r²SCAN+rVV10 gives Fm-3m SrSe(100) on F-43m BeS(100) a work of separation (WoS) of 0.78 J/m², a minimum distance across the interface d_min of 2.20 angstrom and an interfacial dipole of -1.13 eV.
r²SCAN with HSE06 band edges predicts that a film of Ti2AlN on 6H-SiC (0001) (remark: this method failed its lab check) has a φBn of 0.40 eV and a φBp of 2.51 eV.
HSE06+SOC gives the In0.1875Al0.3125Ga0.5As/In0.75Al0.25P heterojunction, coherently strained to (001)-oriented AlAs0.625Sb0.375 a conduction band lineup (In0.75Al0.25P measured from In0.1875Al0.3125Ga0.5As) of 0.162 eV, a valence band lineup (In0.1875Al0.3125Ga0.5As measured from In0.75Al0.25P) of 0.439 eV, a calculated Eg(In0.1875Al0.3125Ga0.5As) of 1.224 eV and a calculated Eg(In0.75Al0.25P) of 1.825 eV.
r²SCAN+rVV10 predicts that orthorhombic Nb2B3 (010) deposited on rhombohedral B (01-12) (remark: this method failed a lab check: work of separation) has a work of separation (WoS) of 4.03 J/m².
r²SCAN+rVV10 with HSE06 band edges gives the tetragonal AlInP2 (001) [zincblende (100)]/cubic ZnSe (100) heterojunction, fit 2 (remark: not checked against measurements) a valence band lineup (AlInP2 measured from ZnSe) of -0.09 eV and a conduction band lineup (AlInP2 measured from ZnSe) of -0.24 eV.
r²SCAN with HSE06 band edges predicts that a film of Ir on N-terminated diamond (001) (remark: this method failed its lab check) has a φBn of 3.24 eV and a φBp of 2.06 eV.
r2SCAN gives the amorphous ZrO2/largely disordered Lu3W interface, interfacial oxygen 4.5 nm⁻² (remark: a learned potential made the glass) a vacuum WF of the gate electrode with the dielectric removed of 3.286 eV.
r²SCAN+rVV10 gives Mg(0001) on Mo2C(110) (ζ-Fe2N structure) an interfacial cleavage energy of 2.85 J/m², a min(W_sep, 2γ_metal) of 1.33 J/m², a wetting angle of 0 degrees and a metal–substrate distance of 1.70 angstrom.
r²SCAN+rVV10 gives monolayer PdSe2 on Zn(10-10) a shift of the vacuum level caused by the 2D overlayer of 0.215 eV.
r²SCAN+rVV10 gives the Bi (0001)/1L PbI2 contact an unrelaxed W_sep of 0.241 J/m², an interlayer spacing at the contact of 3.16 angstrom, a contact work function of 4.161 eV and a shift of the vacuum level caused by the 2D overlayer of -0.107 eV.
r²SCAN+rVV10 with HSE06 band edges gives P-6m2 NbN(10-10) on P213 FeSi(100) (remark: this method failed a lab check: a barrier's change between two metals on one substrate) a φBn of 0.80 eV and a φBp of 0.66 eV.
r²SCAN+rVV10 with HSE06 band edges predicts that the cubic AlP (110)/tetragonal ZnGeAs2 (110) heterojunction (remark: not checked against measurements) has a valence band lineup (AlP measured from ZnGeAs2) of -1.35 eV and a conduction band lineup (AlP measured from ZnGeAs2) of -0.11 eV.
r²SCAN+rVV10 with HSE06 band edges predicts that the rhombohedral MoS2 (0001)/cubic ZnSe (110) heterojunction has a valence band lineup (MoS2 measured from ZnSe) of 0.42 eV and a conduction band lineup (MoS2 measured from ZnSe) of -0.51 eV.
r²SCAN+rVV10 with HSE06 band edges gives orthorhombic Sb2S3 (101) with a tetragonal NbP (103) overlayer (remark: this method failed a lab check: a barrier's change between two metals on one substrate) a φBn of 0.53 eV and a φBp of 1.25 eV.
r²SCAN+rVV10 gives cubic AlP (111)A deposited on trigonal HfSe2 (0001) a work of separation (WoS) of 0.60 J/m², a minimum distance across the interface d_min of 2.61 angstrom and an interfacial dipole of -0.46 eV.
r²SCAN+rVV10 predicts that P-6m2 TaN(10-10) on Ia-3 Lu2O3(110) (remark: this method failed a lab check: work of separation) has a work of separation (WoS) of 1.48 J/m².